DFT results

| Compound | System | Functional | Remark | lg(k/s⁻¹) at 100 °C | lg(k/s⁻¹) at 200 °C | lg(k/s⁻¹) at 300 °C | lg(k/s⁻¹) at 400 °C |
|---|---|---|---|---|---|---|---|
| amorphous SiO2 with a surface OH concentration of 4.1 per nm² | reaction O-H* + O-SiI3* → (O)2SiI2* + HI (later ligand exchange; following O-H* + SiI4 → O-SiI3* + HI; the grafted Si is bonded to one O of the surface), cell cross-section 1.45 nm² parallel to the surface | transition-state theory on RPBE//r²SCAN+rVV10 | r2SCAN+rVV10 missed its lab check on barriers; one patch of a glass that a learned potential made | -7.3 | -3.3 | -0.7 | 1.1 |